First-principles data

Ti2W3S4Se6 (P3m1) | rVV10 | frequency of the lowest Γ-point optical mode (negative values denote imaginary frequencies): 13.17 cm⁻¹
Ga5B3P8 (R3m) | r2SCAN | density: 3.844 g/cc | mean NN distance: 2.141 Å | unit cell dimension a: 3.619 Å | lattice parameter c: 71.84 Å | average P-site bond length (first coordination sphere): 2.210 Å
Ba2Cu3Ga (Pmm2) | MACE-MPA-0 (machine-learned potential) | cell volume per atom: 26.2 Å³ per atom
Li6PO5I (F-43m) | HSE06 | calculated band-gap energy: 6.91 eV
HgIn4As4Se (R3m) | SevenNet-l3i5+D3(BJ) (machine-learned potential) | compression modulus: 52 GPa
GaAl2N3 (P63mc), +1% biaxial strain in the (0001) plane | r2SCAN | unit cell dimension a: 3.163 Å | lattice parameter c: 15.10 Å | density: 4.208 g/cc | mean NN distance: 1.906 Å | shortest Al–neighbor distance in the first coordination shell: 1.896 Å | longest Al bond length in the first coordination shell: 1.913 Å
AlB3N4 (Cm), -0.8% uniaxial strain along [100] | RS-DDH | calculated smallest valence-to-conduction band gap at the same k-point: 4.809 eV
InGeS3 (C2/m) | rVV10 | calculated band-gap energy: 0.53 eV
In2AlAs2Sb (I-4m2), 4.5 GPa | PBEsol | calculated band-gap energy: 0.35 eV
LaMnSbO6 (P312), -1% biaxial strain in the (10-10) plane | MACE-MPA-0 (machine-learned potential) | frequency of the lowest Γ-point optical mode (negative values denote imaginary frequencies): 110.2 cm⁻¹
AcSCl (F-43m), ε_biax = +1% in the (111) plane | r2SCAN+D4 | strain energy per atom: 1.335 meV per atom | mean in-plane stress σ_∥ (positive = tensile): 0.730 GPa
Mg3Y2Lu (P4/mmm) | HSE06 | frequency of the lowest Γ-point optical mode (negative values denote imaginary frequencies): 75.32 cm⁻¹
NbWS3Te (P3m1) | MS-B86bl | mean density of states in a window of roughly ±0.2 eV centred on E_F: 0.521 states/eV per atom
ordered Sc0.25In0.25Al0.5N (Cm) | HSE12s | cell volume per atom: 10.0 Å³ per atom
LaTaO4 (I41/amd) | PBEsol | calculated band-gap energy: 4.37 eV
Ti2HfZn (I4/mmm), constrained to the Ti2NbZn lattice | r2SCAN | mean NN distance: 2.804 Å | mean bond length between the Hf site and its 12 nearest neighbours: 2.851 Å
Ta5Co (Cmmm) | PBEsol | frequency of the lowest Γ-point optical mode (negative values denote imaginary frequencies): 113.3 cm⁻¹
TaRuN2 (P321) | SG4 | cell volume per atom: 10.9 Å³ per atom
SnSi5P6 (Cm) | r2SCAN+rVV10 | hole effective mass m_h* harmonically averaged over directions: 0.394 m_0 | highest phonon frequency at q = 0 for the cell used in the calculation: 533.9 cm⁻¹ | ΔH_mix relative to SnP (R3m) and SiP (R3m): 22.81 meV per atom
CsNaPdH2 (I4mm), ε_biax = +1.5% in the (001) plane | r2SCAN | frequency of the lowest Γ-point optical mode (negative values denote imaginary frequencies): -33.46 cm⁻¹
ordered In0.2Ga0.6Al0.2P (R3m) | rev-vdW-DF2 | hole effective mass m_h* harmonically averaged over directions: 0.253 m_0
ordered Mg0.5Cd0.5S0.5Se0.5 (Pmm2) | PET-MAD-S 1.6+D3(BJ) (machine-learned potential) | average lattice thermal conductivity at 300 K: 9.182 W m⁻¹ K⁻¹ | direction-averaged lattice contribution to the thermal conductivity at 300 K with every element isotopically pure: 9.553 W m⁻¹ K⁻¹
ordered Ba0.5Sr0.5Au2 (Immm) | PBEsol | mean density of states in a window of roughly ±0.2 eV centred on E_F: 0.308 states/eV per atom | Hill shear modulus: 19.37 GPa | Young's modulus (Voigt–Reuss–Hill average): 52.14 GPa | Hill-averaged Poisson ratio: 0.346 | v_L (polycrystal): 2.756 km/s | S-wave velocity of the polycrystalline material: 1.338 km/s
Sr4CaTe5 (I4/mmm) | r2SCAN (remark: without LO-TO splitting) | maximum zone-center phonon frequency (no LO-TO splitting): 172 cm⁻¹